compound; system; theory; remark; transition level above valence band of 4H-SiC (+1/0) [eV]
O vacancy with added N near the interface of nitrided SiO2 on the polar faces of 4H-SiC; 0.9 Å from interface 1 on the nitrided amorphous SiO2 side, Si face (0001) of 4H-SiC; HISS; "one site in one model; its rebonding leaves an atom further out short of a bond; the same calculation in HSE06 missed its lab check"; 0.18